Simulation summary

crystal & symmetry & method & energy of formation [eV per atom] \\
\hline
orthorhombic ordered AlSb₀.₂₅As₀.₇₅ & Pmm2, No. 25 & PET-OMat-S (machine-learned potential) & -0.38 \\